First-principles data

tetragonal O1 P1 Pb1 Y1 in P4/mmm, no. 123 by MACE-MPA-0 (machine-learned potential) -> E_f -1.29 eV atom⁻¹
orthorhombic Pb2 Se1 Sn1 Te2 in Imm2, no. 44, (010) biaxial strain, ε = -1.6% by r2SCAN -> energy difference ΔE with respect to the unstrained lattice 5.423 meV atom⁻¹, ⟨σ_∥⟩ (tension positive) -1.751 GPa
Hf2ZrSnSe8, sheet, -1% biaxial strain in its plane by PBEsol -> average nearest-neighbor distance ⟨d_NN⟩ 2.660 Å, thickness excluding van der Waals radii 3.212 Å, smallest first-neighbour distance of zirconium 2.674 Å, longest Zr–neighbour distance in the first coordination sphere 2.676 Å
rhombohedral Li1 S2 Sb1 in R-3m, no. 166 by PBE -> E_f -0.67 eV atom⁻¹
trigonal As2 B1 Ga1 in P3m1, no. 156 by PET-OMAD-S (machine-learned potential) -> VRH shear modulus G 53.27 GPa, Hill-averaged Young's modulus 133.2 GPa, elastic modulus C11 156.2 GPa, elastic modulus C12 53.05 GPa, elastic modulus C13 40.73 GPa, elastic modulus C33 225.9 GPa
hexagonal Ru2 Si1 in P63/mmc, no. 194, same cell size and shape as Ni2Si by PBE -> average DOS within approximately ±0.2 eV of the Fermi level 1.002 states/eV per atom
LaYAl2O6 in R32 by SevenNet-l3i5+D3(BJ) (machine-learned potential) -> E_f -3.40 eV atom⁻¹
orthorhombic Ag3 Cu3 In2 in Pmm2, no. 25, +2% [100] uniaxial strain, lateral dimensions fixed by TPSS -> average DOS within approximately ±0.2 eV of the Fermi level 0.302 states/eV per atom
rhombohedral Hg1 N2 Si1 in R-3m, no. 166, pressurized to 2.5 GPa by PBE -> enthalpy relative to the I-42d phase 435.4 meV atom⁻¹
VF2 in P42/mnm, +0.5% biaxial strain in the (001) plane by PBE+U (remark: without LO-TO splitting) -> highest-frequency Γ mode without LO–TO splitting 460 1/cm
trigonal Cs1 F6 Rb1 Sn1 in P3m1, no. 156 by GW (G0W0 from PBE) -> calculated band gap 9.42 eV
In4PO4Cl in C2/m by SevenNet-l3i5 (machine-learned potential) -> E_f -1.10 eV atom⁻¹
Ta in Im-3m, at 2 GPa by PBE -> a-axis lattice constant 3.310 Å, ρ 16.57 g/cc, average nearest-neighbor distance ⟨d_NN⟩ 2.867 Å; vs observed: Ta (Im-3m) at ambient pressure: density = 16.7 g/cm³; Ta (bcc, Im-3m) at ambient pressure: a = 3.303 Å (bulk)
rhombohedral Al2 Ga1 In4 P7 in R3m, no. 160, pressurized to 1 GPa by PBEsol -> cell volume per atom 22.8 A^3/atom
cubic Cu2 Li1 Lu1 in Fm-3m, no. 225 by PET-OMAD-S (machine-learned potential) -> cell volume per atom 16.3 A^3/atom
tetragonal Ba2 O6 Sn1 Zr1 in P4/mmm, no. 123 by PBE -> ρ 6.500 g/cc, average nearest-neighbor distance ⟨d_NN⟩ 2.264 Å, a-axis lattice constant 4.213 Å, length of lattice vector c 8.355 Å, average nearest-neighbor distance at the 6-coordinate Sn site 2.095 Å